Computed values

With harmonic transition-state theory on RPBE//rev-vdW-DF2, we obtain for the splitting of surface-bound NH3 into surface-bound NH2 and H on the ruthenium (0001) surface already carrying 1.3 ethylcyclopentadienyl ligands per square nanometer (1.59 nm² cell) a log10 of the forward rate constant in s⁻¹ (200 °C) of -0.3, a log10 of the forward rate constant in s⁻¹ (300 °C) of 2.0, a log10 of the forward rate constant in s⁻¹ (400 °C) of 3.7 and a log10 of the backward rate constant in s⁻¹ (300 °C, per site at unit coverages) of 1.1.

Calculations on the dissociation step *CCCHCHCHCC → *CHCHCC + *CHCC on the (110) facet of Mo with harmonic transition-state theory on rev-vdW-DF2 (remark: this method missed its lab check on barriers) yield a log10 of the forward rate constant in s⁻¹ (200 °C) of 2.0, a log10 of the forward rate constant in s⁻¹ (300 °C) of 4.0, a log10 of the forward rate constant in s⁻¹ (400 °C) of 5.3 and a log10 of the backward rate constant in s⁻¹ (300 °C, per site at unit coverages) of 1.7.